DFT results

Compound & Symmetry & Functional & Result \\
\hline
orthorhombic RhCo$_2$CaSi$_2$ & Imma & r²SCAN & per-atom electron population of the occupied Co(3d) states 8.1; occupied Co 3d band centre relative to E$_F$ -1.51 eV; per-atom electron population of the occupied Rh(4d) states 8.6; occupied Rh 4d band centre relative to E$_F$ -2.67 eV; per-atom electron population of the occupied Si(3p) states 3.0; occupied Si 3p band centre relative to E$_F$ -3.90 eV \\
orthorhombic Ni$_3$Ge$_2$ & Pnma & r²SCAN & interband contribution to ε$_2$ at 3 eV 9.7; interband contribution to ε$_2$ at 5 eV 12 \\
cubic Ca$_6$Ge$_2$NF & Fm$\bar{3}$m & r²SCAN & per-atom electron population of the occupied F(2p) states 5.8; barycentre of the filled part of the F 2p band referenced to the valence band edge E$_v$ -8.93 eV \\
tetragonal Ga$_3$AuMg$_4$ & P4/mmm & r²SCAN & calculated electronic band gap 0.0 eV \\
orthorhombic SrHBr$_3$ & Pna2$_1$ & r2SCAN+rVV10 shifted to the HSE06 gap & direct absorption onset at α = 1 μm⁻¹ 5.84 eV; calculated blueshift of the absorption onset from the bandgap 0.26 eV; direct absorption onset at α = 10 μm⁻¹ 6.28 eV; direct-transition absorption coefficient α(589 nm) 0.00 per μm; ideal solar cell efficiency η (thickness L = 0.5 μm, direct absorption) 0.0 % \\
cubic SnZnCo$_2$ & Fm$\bar{3}$m & r²SCAN & per-atom electron population of the occupied Co(3d) states 8.1; occupied Co 3d band centre relative to E$_F$ -1.65 eV; per-atom electron population of the occupied Zn(3d) states 10; occupied Zn 3d band centre relative to E$_F$ -7.51 eV; per-atom electron population of the occupied Sn(5s) states 1.4; occupied Sn 5s band centre relative to E$_F$ -8.75 eV \\
tetragonal Cr$_2$InCaO$_8$ & I$\bar{4}$m2 & r2SCAN+U shifted to the HSE06 gap & calculated blueshift of the absorption onset from the bandgap 0.11 eV; direct absorption onset at α = 10 μm⁻¹ 2.09 eV; direct-transition absorption coefficient α(589 nm) 15 per μm; ideal solar cell efficiency η (thickness L = 0.5 μm, direct absorption) 20.3 % \\
monoclinic AgSrBa & C2/m & r²SCAN & V$_{zz}$ at the Ba nucleus 2.78 ×10²¹ V/m²; Ba quadrupolar asymmetry parameter η$_Q$ 0.89; magnitude of C$_Q$(Ba) 15.8 MHz; highest zero-field quadrupole resonance frequency of the Ba nuclei 8.91 MHz; V$_{zz}$ at the Sr nucleus 2.07 ×10²¹ V/m²; Sr quadrupolar asymmetry parameter η$_Q$ 0.09 \\
cubic SnCr$_2$Te$_4$ & Fd$\bar{3}$m & r2SCAN+rVV10 & average partial charge on chromium by Bader partitioning 0.99 e; average partial charge on tin by Bader partitioning 0.64 e; average partial charge on tellurium by Bader partitioning -0.65 e \\
Rh2ZnIn & P4/mmm & r²SCAN & per-atom electron population of the occupied Rh(4d) states 8.6; occupied Rh 4d band centre relative to E$_F$ -2.12 eV; per-atom electron population of the occupied Zn(3d) states 10; occupied Zn 3d band centre relative to E$_F$ -6.88 eV; per-atom electron population of the occupied In(5s) states 1.0; occupied In 5s band centre relative to E$_F$ -6.66 eV \\
tetragonal PtNi$_4$La$_2$As$_3$ & P$\bar{4}$m2 & r²SCAN & V$_{zz}$ at the La nucleus 1.36 ×10²¹ V/m²; La quadrupolar asymmetry parameter η$_Q$ 0.17; magnitude of C$_Q$(La) 6.78 MHz; highest zero-field quadrupole resonance frequency of the La nuclei 1.45 MHz \\
Ba2MgTe3O12 & R-3m & r²SCAN & average atomic basin volume of barium from Bader analysis 28.5 Å3; average atomic basin volume of magnesium from Bader analysis 4.5 Å3; average atomic basin volume of tellurium from Bader analysis 8.5 Å3; average atomic basin volume of oxygen from Bader analysis 14.6 Å3 \\
triclinic Co$_3$PbCs$_2$F$_{12}$ & P$\bar{1}$ & r2SCAN+U & effective mass of holes in a direction inclined at 2° to [101] 3.5 m_e; effective mass of holes in a direction inclined at 5° to [10$\bar{1}$] 25 m_e \\
cubic InAgPtPd & F$\bar{4}$3m & r²SCAN & N(E$_F$) 0.37 per eV per atom \\
monoclinic IrSr$_2$P & P2$_1$/m & r2SCAN+rVV10 & reflection dip wavelength λ$_{dip}$ 510 nm; reflectance at the local minimum of the reflection spectrum 32 % \\
monoclinic Ce$_2$Te$_7$O$_{17}$Cl$_2$ & P2/c & r²SCAN & splitting of the top two valence bands 0.00 eV \\
hexagonal Ga$_2$Pt$_4$HfSc & P$\bar{6}$m2 & r²SCAN & C$_{abs}$/V of a small sphere in water (400–700 nm) 14 μm²/μm³; C$_{abs}$/V of a small sphere in water (700–1350 nm) 6.8 μm²/μm³ \\
cubic Ga$_4$Mn$_3$CaO$_{12}$ & Im$\bar{3}$ & r2SCAN+U & L* (CIELAB colour) 43; color coordinate a* -1; color parameter b* -7; chroma (C*$_{ab}$) 7 \\
monoclinic PbCuSO$_6$H$_2$ & P2$_1$/m & r2SCAN+rVV10 & N$_v$ at room temperature 1.4e+20 per cm³; ΔE to next VB (same spin) 0.38 eV; depth of the opposite-spin valence-band top below the VBM 0.59 eV \\
SrAu3 & Pmmm & r²SCAN & calculated electronic band gap 0.0 eV \\
monoclinic MoYSr$_2$O$_6$ & C2/m & r2SCAN+U & V$_{zz}$ at the Mo nucleus 7.16 ×10²¹ V/m²; Mo quadrupolar asymmetry parameter η$_Q$ 0.17; magnitude of C$_Q$(Mo) 3.81 MHz; highest zero-field quadrupole resonance frequency of the Mo nuclei 1.14 MHz \\
orthorhombic Re$_4$LaGeSi & Amm2 & r²SCAN & R(450 nm) 49 %; R(550 nm) 44 %; R(633 nm) 43 %; R(650 nm) 43 % \\
orthorhombic Sm$_2$SiO$_4$Se & Pbcm & r²SCAN & electron band mass 1.40 m_e \\
tetragonal Al$_5$CoTa & P4/mmm & r²SCAN & Ta 5d contribution to N(E$_F$) in states per eV per Ta atom 1.07; Co 3d contribution to N(E$_F$) in states per eV per Co atom 0.49; Al 3p contribution to N(E$_F$) in states per eV per Al atom 0.20 \\